Calculated properties

monoclinic ZrO2 in P21/c, Al on Zr's site, charge +1, spin 1, about C1 symmetry, nucleus: Zr with 7 O at 2.03 to 2.28 Å, 2.28 Å from the atom with the most spin
functional: PBEsol on HSE06 geometries
remark: a lower, rearranged state exists; the isotropic part is numerically unsure by about 3 MHz; the isotropic part lacks core polarization
isotropic ⁹¹Zr hyperfine coupling a: 6.51 MHz